Calculated properties

crystal & space group & case & theory & eQV_zz/h (⁶⁷Zn) [MHz] & net unpaired spin inside the atomic Voronoi polyhedron [electrons] \\
\hline
wurtzite ZnO & P63mc, No. 186 & Pd on the Zn site, charge +1, spin 3/2, about C3v symmetry, nucleus: Zn with 4 O at 1.95 to 2.01 Å, 3.3 Å from the atom with the most spin, mean of 6 alike & PBEsol on HSE06 geometries & 10.1 & 0.013 \\